compound & symmetry & theory & remark & formation energy [eV/atom] \\
\hline
NiAg$_2$CuSn$_2$ & Immm & r2SCAN & - & 0.07 \\
Ag$_3$POSe$_3$ & Cm & mBEEF & doubtful: it includes the strain energy of another functional's geometry & -0.43 \\
Ni$_2$HfGe$_2$ & I4/mmm & SevenNet-l3i5 (machine-learned potential) & - & -0.49 \\
ordered ScAs$_{0.5}$Sb$_{0.5}$ & R$\bar{3}$m & r2SCAN & - & -1.35 \\
ordered Hg$_{0.4}$Cd$_{0.6}$Se$_{0.6}$Te$_{0.4}$ & Cm & HSE06 & - & -0.52 \\
La3LuIn4 & P4/mmm & HSE06 & doubtful: it includes the strain energy of another functional's geometry & -0.60 \\
Cr$_2$GaC MAX phase & - & r2SCAN & - & -0.05 \\
Na$_2$YSbO$_4$ & P2/m & HSE06 & doubtful: it includes the strain energy of another functional's geometry & -2.07 \\
PbAg$_2$S$_2$ & I4$_1$/amd & PBEsol & - & -0.20 \\
C$_{34}$H$_{54}$Te$_2$ & P$\bar{1}$ & r2SCAN+D3(BJ) & doubtful: the cell isn't fully relaxed & -0.14 \\
NaLiHfF6 & P312 & WC & - & -3.38 \\
BaPd$_5$ & P6/mmm & PET-OMat-S (machine-learned potential) & - & -0.34 \\